DFT results

EuGd2BeO5 (P2_1/c, monoclinic), 155Gd Mössbauer parameters; r2SCAN meta-GGA; average isomer shift relative to the SmPd3 source 0.56 mm/s
Gd2Ge2O7 (gadolinium pyrogermanate) (P1, triclinic), 155Gd Mössbauer parameters; r2SCAN meta-GGA; average isomer shift relative to the SmPd3 source 0.57 mm/s